Calculated properties

According to binary-encounter-Bethe (BEB) theory on Hartree-Fock orbitals with an ωB97M-V threshold, gaseous ZnMe(SiCl3) (name: methyl(trichlorosilyl)zinc) (remark: not checked against measurements) has a total ionisation cross section σ_ion for 10 eV electrons of 0.0776 Å², a total ionisation cross section σ_ion for 12 eV electrons of 0.427 Å², a total ionisation cross section σ_ion for 15 eV electrons of 2.12 Å², a total ionisation cross section σ_ion for 20 eV electrons of 6.37 Å², a total ionisation cross section σ_ion for 30 eV electrons of 12.0 Å² and a total ionisation cross section σ_ion for 50 eV electrons of 16.6 Å².